First-principles data

CdZnGe2O6 (space group R3) by PBE (remark: doubtful: it includes the strain energy of another functional's geometry) -> energy of formation -1.4 eV per atom
Sc6CdB2Sb (space group P4/mmm, no. 123) by PBE (remark: doubtful: it includes the strain energy of another functional's geometry) -> energy of formation -0.5 eV per atom
rock-salt RbCl (space group Fm-3m) by PBE+D3(BJ) -> energy of formation -2.1 eV per atom [measured: formation enthalpy -430.4 kJ/mol (rock-salt, 298 K)]
Sr2ZrTiO6 (space group Amm2, no. 38) by LDA (remark: doubtful: it includes the strain energy of another functional's geometry) -> energy of formation -3.7 eV per atom